Computed values

Formula & Symmetry & Method & Remark & Highest phonon wavenumber at q = 0 (without LO–TO splitting) [1/cm] \\
\hline
Co2Ti2GeSi & #174 & PET-OMat-S (machine-learned potential) & without LO-TO splitting & 421 \\